Simulation summary

a-HfO2 (6.7 F/nm²), surface Hf atom (bonded to 4 O and 2 F, and to O of the adsorbate; 3.3 Å below the adsorbate-free surface's top heavy atom) beside intact adsorbed H2O2, adsorbed at an areal density of 0.84/nm² by HSE06 ΔSCF on r2SCAN+rVV10 geometries (remark: its lab check passed, but had no case like this; one small patch, and a learned potential made the glass; the surface is metastable, as it has a lower form; its calibration, in a metal, may not carry over; a bond of the surface opens; less sure for a transition metal in a compound) → core-level Hf 4f7/2 binding energy (from the vacuum level of the adsorbate-free surface, calibrated to one measured line) 22.75 eV